GGA-PBEsol run on trigonal NaLi2YP2 (space group P-3m1) finished: net magnetic moment = 0.00 μB/atom